Simulation summary

Compound & Case & Functional & Remark & Result \\
\hline
reaction SiCl2OCH(CH2N(CH3)2)(CH3)* → dmap* + SiCl2* on Ni/Si-terminated NiSi(010) (axes b < a < c) & dmap: 1-dimethylamino-2-propoxide & harmonic transition-state theory on RPBE//rev-vdW-DF2 & - & log10 of the reverse reaction rate per site in s⁻¹ at unit coverages and 300 °C 5.7 \\
the reaction Ta(CO)4* → Ta(CO)3* + CO* on Si-terminated TaSi2(10-12) & - & harmonic transition-state theory on rev-vdW-DF2 & this method missed its lab check on barriers; the barrier may be too low, as DFT didn't follow the whole path & log10 of the reverse reaction rate per site in s⁻¹ at unit coverages and 300 °C 3.9 \\
reaction Ru(EtCp)(dmpd)* + O* → Ru(cyclo[C(CHCH3)CHCHCHCH])(dmpd)* + OH* on Ru(0001) & dmpd: 2,4-dimethylpentadienyl & harmonic transition-state theory on optB88-vdW//rev-vdW-DF2 & the same calculation in rev-vdW-DF2 missed its lab check on barriers; no saddle, and the path may rise further & log10 of the reverse reaction rate per site in s⁻¹ at unit coverages and 300 °C -14.4 \\
the reaction H2O* + I* → HI* + OH* on Al-terminated Al3Ta(110) & - & harmonic transition-state theory on rev-vdW-DF2 & this method missed its lab check on barriers & log10 of the reverse reaction rate per site in s⁻¹ at unit coverages and 300 °C 11.7 \\
*CH2OH → *CHOH + *H on NbSi2(10-12) (Si-terminated) & - & harmonic transition-state theory on RPBE//rev-vdW-DF2 & the surface itself rearranges & log10 of the reverse reaction rate per site in s⁻¹ at unit coverages and 300 °C 9.4 \\
elementary step NH3(ads) + Cl(ads) → NH2(ads) + HCl(ads) on the Al-terminated (110) surface of Al3Ti & - & harmonic transition-state theory on r2SCAN+rVV10//rev-vdW-DF2 & the same calculation in rev-vdW-DF2 missed its lab check on barriers & log10 of the reverse reaction rate per site in s⁻¹ at unit coverages and 300 °C 7.6 \\
conversion of adsorbed Ti(NH3)Br4 to adsorbed Ti(HBr)(NH2)Br3 on the N/Ti-terminated TiN(100) surface & - & harmonic transition-state theory on rev-vdW-DF2 & this method missed its lab check on barriers; a bond is so stretched that an adsorbate may be little more than its pieces; further bonds break past the saddle & log10 of the reverse rate coefficient in s⁻¹ at 300 °C 10.5 \\
SiH3OC(CF3)(CHC(CF3)(O))(ads) → SiH2OC(CF3)(CHC(CF3)(O))(ads) + H(ads) on Ir(111) & - & harmonic transition-state theory on r2SCAN+rVV10//rev-vdW-DF2 & the same calculation in rev-vdW-DF2 missed its lab check on barriers; a pose with a barely broken bond is lower; the path may rise further; it probably has a faster way to split; only an estimate, as no saddle converged & log10 of the reverse reaction rate per site in s⁻¹ at unit coverages and 300 °C -19.7 \\
C4* (star) → CCC* + C* on CoSi2(111) (Si-terminated) & star-C4: three bare carbon atoms around a fourth & harmonic transition-state theory on rev-vdW-DF2 & this method missed its lab check on barriers; the surface itself rearranges; a lower minimum than the products' lies just after the saddle & log10 of the reverse reaction rate per site in s⁻¹ at unit coverages and 300 °C 3.7 \\
the reaction MoO2(NH)Br2* → MoO2(NH)Br* + Br* on Mo/N-terminated β-Mo2N(001) & - & harmonic transition-state theory on rev-vdW-DF2 & this method missed its lab check on barriers; the program warned about an electronic state & log10 of the reverse reaction rate per site in s⁻¹ at unit coverages and 300 °C 0.5 \\
the reaction cyclo[C(CH3)(SiCl)CHCHCHCH]* → cyclo[C(CH3)(Si)CHCHCHCH]* + Cl* on Si-terminated PtSi(011) (axes b < a < c) & - & harmonic transition-state theory on RPBE//rev-vdW-DF2 & - & log10 of the reverse reaction rate per site in s⁻¹ at unit coverages and 300 °C 5.1 \\
ligand dissociation step Al(C2H5)(acac)(ad) → Al(C2H5)(ad) + acac(ad) on the Al/Co-terminated (110) face of CoAl & acac: acetylacetonate & harmonic transition-state theory on optB88-vdW//rev-vdW-DF2 & the same calculation in rev-vdW-DF2 missed its lab check on barriers; the saddle has no imaginary mode on a rigid slab; DFT didn't follow the whole path & log10 of the reverse reaction rate per site in s⁻¹ at unit coverages and 300 °C 10.8 \\